r²SCAN+rVV10 gives the (010) monoclinic Sn2SiS4 surface [P21/c] (terminated by S over S and S) a surface energy of 0.23 J/m².
r2SCAN meta-GGA gives a random substitutional alloy of SrAl2In2 [I4/mmm] a mean nearest neighbour distances (Al–Al) of 2.70 Å, a mean nearest neighbour distances (Al–In) of 2.80 Å and a mean nearest neighbour distances (In–In) of 2.91 Å.
HSE06 hybrid DFT predicts that Ge_{Si}-As_{Si} in 4H-SiC [P63mc] has a net spin moment (charge +1) of 0 μB.
r²SCAN with HSE06 band edges predicts that Sr_{Ga} in triclinic Sr3Ga4O9 [P-1] (site 2i at 0.25 0.75 0.44, in the growth that favours it most) has a formation energy with Fermi level at valence band top (charge +3) of 0.13 eV, a formation energy with Fermi level at valence band top (charge +2) of 0.07 eV, a formation energy with Fermi level at valence band top (charge +1) of 1.08 eV, a formation energy with Fermi level at valence band top (charge 0) of 2.36 eV and a formation energy with Fermi level at valence band top (charge -1) of 4.38 eV.
r²SCAN+U gives Vac_{O}^{0} in monoclinic VMoO5 [Cm] (site 2a at 0.92 0 0.62, O-rich) a defect formation energy of 2.11 eV.
HSE06 hybrid DFT predicts that H_{i}-W_{Mo} in 2H-MoS2 [P63/mmc] has a binding energy (positive if they attract) (Fermi level at the valence band's top) of -0.05 eV, a binding energy (positive if they attract) (Fermi level at mid-gap) of -0.05 eV, a binding energy (positive if they attract) (Fermi level at the conduction band's bottom) of -0.04 eV and a binding energy (positive if they attract) (between neutral defects) of -0.03 eV.
r²SCAN with HSE06 band edges gives Fe_{i} in tetragonal ZrO2 (in the growth that favours it most) (remark: further charges may be stable) a formation energy with Fermi level at valence band top (charge +4) of -8.14 eV, a formation energy with Fermi level at valence band top (charge +3) of -6.01 eV, a formation energy with Fermi level at valence band top (charge +2) of -3.40 eV, a formation energy with Fermi level at valence band top (charge +1) of -0.43 eV and a formation energy with Fermi level at valence band top (charge 0) of 4.40 eV.
r2SCAN meta-GGA gives a dilute Cu solute in ScGe [Cmcm] (remark: it replaces Ge; with a chemical potential of -0.61 eV for the replaced atom) a heat of solution from its element of 0.55 eV.
r²SCAN with HSE06 band edges predicts that F on O's site in Sr2ScTaO6 [P21/c] (site 4e at 0.2 0.01 0.26) (remark: further charges may be stable) has an emission width at 300 K (hole capture at charge 0) of 0.70 eV.
r²SCAN with HSE06 band edges predicts that V_{O} in tetragonal La2MoO6 [I41/acd] (site 16e at 0.24 0 0.25) (remark: further charges may be stable) has a unpaired electrons (charge +2) of 0.00 and a unpaired electrons (charge +1) of 1.
r²SCAN with HSE06 band edges gives V_{Hg} in monoclinic SrHg2O2Cl2 [P21/c] (site 4e at 0.4 0.67 0.37) a unpaired electrons (charge +2) of 2, a unpaired electrons (charge +1) of 1, a unpaired electrons (charge 0) of 0.00, a unpaired electrons (charge -1) of 1 and a unpaired electrons (charge -2) of 0.00.
r²SCAN+rVV10 with HSE06 band edges gives F_{Se} in 2H-MoSe2 [P63/mmc] an emission width at 300 K (hole capture at charge 0) of 0.34 eV.
HSE06 hybrid DFT predicts that Li_{Cd} in tetragonal CdZnGe2P4 [I-4] has a transition level above valence band (0/-1) of 0.03 eV and a transition level below conduction band (0/-1) of 1.82 eV.
r²SCAN+rVV10 with HSE06 band edges predicts that Ge vacancy in GaGeTe [R-3m] (in the growth that favours it most) has a formation energy with Fermi level in mid gap of 1.11 eV.
r²SCAN+rVV10 with HSE06 band edges gives Nd on Zn's site in ZnBr2 [I41/acd] an emission width at 300 K (hole capture at charge 0) of 0.57 eV.
r2SCAN meta-GGA predicts that a random alloy of Sc0.5Sr0.5Ge [Cmcm] has a mixing energy of 146.4 meV/atom, an interaction parameter of 1.171 eV per shared site, a density of 4.87 g/cm³ and a volume above Vegard's law of 0.4 %.